DFT results

r²SCAN gives Sc2GeP [I4_1/amd] a density of 4.04 g/cm³, an energy above competing phases of 163 meV/atom, a cohesive energy of 4.96 eV/atom and a states at Fermi level of 0.55 per eV per atom. r²SCAN predicts that RbNaO [P4/nmm] has an electronic permittivity by r2SCAN of 3.11. HSE predicts that CaNbO4 [P21/c] has an energy of formation of -2.7 eV per atom. r2SCAN+rVV10 gives Tl6Te3S [C2/m] a bulk modulus of 26 GPa. perturbation theory (r2SCAN) gives Sb2TeS2 [C2/m] an electronic permittivity, as AMSET was given it of 11.2. HSE predicts that Zn3BeSe4 [I-42m] has a lattice thermal conductivity in its best direction at 300 K by the Boltzmann equation in HSE06 of 15.21 W/(m K). r2SCAN+rVV10 gives La3ScO6 [R-3] a volume of 16 Å³ per atom. Boltzmann equation in r2SCAN+rVV10 predicts that Al2Ge4O11 [P-1] has a share of the lattice thermal conductivity that is tunnelling between modes at 300 K by the Boltzmann equation in r2SCAN of 15.00 %, a ratio of the best direction's lattice thermal conductivity to the worst's at 300 K by the Boltzmann equation in r2SCAN of 1.98, a lattice thermal conductivity in its worst direction at 300 K by the Boltzmann equation in r2SCAN of 3.37 W/(m K), a mean width of the phonons, as a share of their frequency, at 300 K by the Boltzmann equation in r2SCAN of 3.90 % and a mean lattice thermal conductivity in r2SCAN with dispersion forces at 300 K of 5 W/(m K).